{"formula": "slab model of the tetragonal Hf0.5Zr0.5O2 (112) surface (P42/nmc, free-standing, 8 cation layers)", "case": "indexed with a = 3.6 Å, b = 3.6 Å, c = 5.2 Å, Hf and Zr on alternating planes, each surface with 1 × (2 F in place of one O) per 37 Å²", "xc": "r²SCAN+rVV10", "remark": "not checked against measurements; it may have no barrier to the lower form; only metastable", "layer-averaged cation Bader charge (cation layer 7, numbered from the side with the higher vacuum level) [e]": 2.66, "layer-averaged cation Bader charge (cation layer 8, numbered from the side with the higher vacuum level) [e]": 2.68}